Calculated properties

Within r²SCAN, a neutral He interstitial in Cs2PtP2 in Cmcm (30-atom cell, from the pure elements) is found to have an energy of formation of 0.4 eV. Within GGA-PBEsol, a neutral Sn vacancy (site 3 of 3) in InAuNiSn in P3m1 (36-atom cell, from the pure elements) (remark: doubtful) is found to have an energy of formation of 2.3 eV.